DFT (LDA) predicts that Ni3Ti [P6_3/mmc, #194] (remark: doubtful: it includes the strain energy of another functional's geometry) has a formation energy per atom of -0.53 eV per atom. In experiments on Ni3Ti (D024, P63/mmc), the formation enthalpy is -140 kJ/mol, or -0.363 eV/atom. r2SCAN+D3(BJ) gives HfSSe [P21/m] a cell parameter a of 6.076 Å, a b of 3.683 Å, a cell length c of 12.74 Å, a ρ_calc of 6.744 g/cm3, an average nearest-neighbor distance ⟨d_NN⟩ of 2.567 Å and an interaxial angle β in the conventional cell of 90.83 degrees. DFT (LDA) gives a neutral germanium antisite on the silicon site (GeSi) (next to 1 Ge and 3 Sn) in Sn2GeSi [Pm, #6] (24-atom cell, from the pure elements) (remark: doubtful: it includes the strain energy of another functional's geometry) a defect formation enthalpy ΔH_f of -0.23 eV. SevenNet-0 (machine-learned potential) predicts that the (010) surface of LaCoC [P21/c] (9.4 Å film) has a surface formation energy of 0.77 J m⁻². HSE12s gives the (1 0 0) face of SnSc5Te5 [C2/m, #12] (18.4 Å film) a WF of 3.70 eV. DFT (LDA) gives Nb5Ge3 [P63/mcm] a N(E) within ~0.4 eV of E_F of 0.751 states/eV per atom. SCAN gives CdTlSbCl6 [P312, #149] an average electron effective mass of 1.18 m_e. DFT (r2SCAN) gives the (0 1 0) face of Co2Ge3 [C2/c, #15] (7.4 Å film) a surface formation energy of 1.06 J m⁻². optPBE-vdW predicts that MgCa2Ba [P4mm, #99] has a N(E) within ~0.2 eV of E_F of 1.150 states/eV per atom and a Fermi-surface average of v_F of 2.506 10⁵ m/s. mBEEF gives cubic Laves phase Cr2Ti a N(E) within ~0.4 eV of E_F of 0.633 states/eV per atom. DFT-PBEsol gives a magnesium substitutional on zinc (MgZn) (site 2 of 2) in AlZn3Y4 [R-3m, #166] (16.7% Mg) a N(E) within ~0.4 eV of E_F of 0.805 states/eV per atom. DFT-PBEsol predicts that GaNiPdMn [I-4m2, #119] has an average volume per atom of 12.9 A^3/atom. hybrid DFT (HSE06) gives MoHf2O6 [C2/m, #12] a highest spin magnetic moment among all atomic sites of 1.791 μ_B. hybrid DFT (HSE06) predicts that the (0 1 0) face of Ga3InN3As [Cm, #8] (3.5 Å film) has an E_vac − E_VBM of 5.98 eV. MACE-MPA-0 (machine-learned potential) gives the (11-20) surface of In3GaPSb3 [R3m] (6.6 Å film) a surface formation energy of 0.40 J m⁻². DFT-PBEsol gives a neutral vacancy on the silicon sublattice (VSi) in Hf4C2SiGe [P-6m2, #187] (32-atom cell, from the pure elements) (remark: doubtful) a defect formation enthalpy ΔH_f of 2.41 eV. r2SCAN+SOC predicts that the (110) surface of TiSnS3Se [Imm2] (15.1 Å film) has a conduction band minimum below the vacuum level of 5.53 eV. hybrid DFT (HSE06) predicts that Bi2LiK2Rb2Cs [R-3m, #166] has a hole conductivity effective mass (directional harmonic mean) of 0.844 m_e, a Hill shear modulus of 5.06 GPa, an E_VRH of 13.22 GPa, a single-crystal elastic constant C11 of 24.93 GPa, a single-crystal elastic constant C12 of 7.95 GPa and a single-crystal elastic constant C13 of 3.14 GPa. hybrid DFT (HSE06) predicts that a neutral vacancy on the aluminum sublattice (VAl) (site 3 of 5) in Al5GaN4P2 [Cm, #8] (24-atom cell) has a calculated widest DOS gap near the Fermi level E_F of 0.289 eV and a calculated energy gap between occupied and unoccupied states of 0.000 eV. HSE03 gives Ca2In2Bi3 [C2/m] a calculated band-gap energy of 0.00 eV. DFT (r2SCAN) gives a bromine substitutional on selenium (BrSe) (site 3 of 3) in Cd3MgSe3Te [P3m1, #156] (1 in 12) a cell parameter a of 4.423 Å, a cell length c of 14.37 Å, an average bond length at the dopant site (4 nearest neighbors) of 2.909 Å and a change in average atomic volume of 1.988 %. r2SCAN+rVV10 gives an iron substitutional on germanium (FeGe) in Bi2Ge3O9 [P6_3/m, #176] (1 in 6) a net spin magnetic moment per cell of 4 μ_B and a highest spin magnetic moment among all atomic sites of 3.052 μ_B. PBEsol+SOC gives the (100) surface of MnCo3 [I4/mmm] (3.5 Å film) a WF of 4.36 eV. DFT (r2SCAN) predicts that a neutral Zr-on-Ir antisite (14-fold site) in ZrIr [P21/m] (32-atom cell) has a N(E) within ~0.4 eV of E_F of 0.575 states/eV per atom. DFT-PBEsol predicts that Ni3Co2Fe3B4 [Cm, #8] has a N(E) within ~0.4 eV of E_F of 0.825 states/eV per atom, a spin polarisation near the Fermi level of -30.59 %, a highest spin magnetic moment among all atomic sites of 1.903 μ_B and a mixing energy relative to Co5Ni3B4 and Fe5Ni3B4 in the Amm2 structure of 1.402 meV per atom. GAM gives the (1 0 1) face of In3Sc2Sr [P4/mmm, #123] (13.8 Å film) (remark: doubtful: it includes the strain energy of another functional's geometry) a surface formation energy of 1.15 J m⁻². DFT (r2SCAN) predicts that Pb3SeTe2 [P4/nmm] has a formation energy per atom of -0.55 eV per atom. r2SCAN-L predicts that Mo2TiSi3Ge3 [C2, #5] (remark: doubtful: it includes the strain energy of another functional's geometry) has a formation energy per atom of -0.21 eV per atom. DFT (r2SCAN) predicts that the (10-11) face of Sn4Ni2Pd [R-3m, #166] (10.6 Å film) has a surface formation energy of 0.95 J m⁻². DFT-PBEsol gives the (101) surface of CsIF [I4/mmm] (8.5 Å film) a surface formation energy of 0.13 J m⁻². r2SCAN+D3(BJ)-ATM gives the (1 1 0) face of B2 PdCa (9.8 Å film) a N(E) within ~0.2 eV of E_F of 0.385 states/eV per atom. DFT (r2SCAN) gives the (1 0 0) face of AuRbS2 [Cmcm, #63] (11.4 Å film) a surface formation energy of 0.18 J m⁻².